DFT results

* Rb2Sc2F4Br3Cl (space group I4mm): LDA volume 23.1 Å³/atom